Computed values

FePt2Ni (Pmmm, orthorhombic); MS-B86bl; formation enthalpy: -0.25 eV/atom
In2AlGaSe6 (R3m, rhombohedral), -1.5% [11-20] uniaxial strain; HSE06+D3(BJ); theoretical band gap: 1.40 eV
HfZr2Pt2NiAl3 (Amm2, orthorhombic); PBEsol; V/N: 16.7 A^3/atom
Ru2CoSi (F-43m, cubic); optB88-vdW; magnetic moment per atom: 0.58 μB per atom